DFT results

(C4H6O4)(CH4N2S)2 (space group P-1) by r2SCAN+rVV10 shifted to the HSE06 gap → refractive index for 589 nm light polarised at an angle of 28° to the b-axis 1.60, refractive index at 589 nm at 39° to the c axis 1.77, RI at 589 nm (vibration direction 41° from a) 1.84
orthorhombic Ca₆Pd₅Sn (space group Immm) by r²SCAN → imaginary part of the interband dielectric function at 3 eV 4.1, imaginary part of the interband dielectric function at 5 eV 4.8
tetragonal CeTh₃S₈ (space group I4/mmm) by r2SCAN with spin–orbit coupling → magnitude of the valence-band spin splitting 0.00 meV, valence-band spin-splitting coefficient α 0.00 eV Å, spin splitting of the conduction band 0.00 meV, SOC-induced spin-splitting parameter α (conduction band) 0.00 eV Å
cubic Ag₄Ru₆O₁₉ (space group I23) by r²SCAN → saturation magnetic polarisation J_s 0.041 T, spin polarization P at the Fermi energy -48 %
orthorhombic RbPb₂Co₂F₁₁ (space group Imm2) by r2SCAN+U → formation enthalpy -2.4 eV atom⁻¹
triclinic CsTlCo₂Br₈ (space group P-1) by r2SCAN+U+rVV10 → volume per atom 34 Å^3/atom
tetragonal Sr₅Zn₄Ga (space group P4/mmm) by r²SCAN → average QTAIM atomic volume of Sr 21.9 Å³, average QTAIM atomic volume of Zn 36.3 Å³, average QTAIM atomic volume of Ga 38.2 Å³
monoclinic La₆AsP₃Se₂ (space group C2/m) by r2SCAN+rVV10 → volume per atom 28 Å^3/atom
orthorhombic Sm₃Ru₂Ge₂ (space group Pbcm) by r²SCAN → plasma frequency 1.90 eV, rms Fermi velocity ⟨v_F²⟩^(1/2) 2.99 ×10⁵ m/s, electrical resistivity times electron MFP 43.9 ×10⁻¹⁶ Ω m², plasma frequency along the direction where it is lowest 1.26 eV, highest plasma frequency ω_p in any direction 2.69 eV, electrical resistivity times electron mean free path (ρ·λ) for transport along the best axis 24.0 ×10⁻¹⁶ Ω m²
orthorhombic RbKFe₄S₆ (space group Amm2) by r2SCAN shifted to the HSE06 gap → a-axis refractive index at 589 nm 2.96, refractive index at 589 nm for light polarized along b 2.87, index of refraction for c-polarized light (589 nm) 2.34
orthorhombic RbCoF₃ (space group Cmcm) by r2SCAN+U → elastic stiffness constant C11 103 GPa, elastic stiffness constant C12 41.6 GPa, elastic stiffness constant C13 44.6 GPa, elastic stiffness constant C22 103 GPa, elastic stiffness constant C23 44.4 GPa, elastic stiffness constant C33 116 GPa
orthorhombic LaIrGe₂ (space group Immm) by r²SCAN → reflectance dip wavelength 580 nm, reflectivity at the dip 41 %
monoclinic Ba₃Mg₂Sb₄ (space group C2/m) by r2SCAN+rVV10 → Ba 5p orbital occupancy per atom 6.0, centre of gravity of the occupied Ba 5p states with respect to the Fermi energy -13.71 eV, Sb 5s orbital occupancy per atom 1.8, centre of gravity of the occupied Sb 5s states with respect to the Fermi energy -8.74 eV, Sb 5p orbital occupancy per atom 4.7, centre of gravity of the occupied Sb 5p states with respect to the Fermi energy -1.86 eV
monoclinic Ca₂ZnWO₆ (space group C2/m) by r²SCAN → elastic stiffness constant C46 8.9 GPa
Mg4In7Bi (space group C2/m) by r²SCAN → unscreened Drude plasma energy 6.26 eV, smallest eigenvalue of the unscreened plasma frequency tensor 5.41 eV, first (lowest) plasmon energy 11.27 eV, −ε′/ε″ (633 nm) 1.4, solar absorptance of an opaque sample 16 %, T_vis of a 10 nm film 13 %
tetragonal Ta₄Al₅ (space group I4/mmm) by r²SCAN → volume per atom 16 Å^3/atom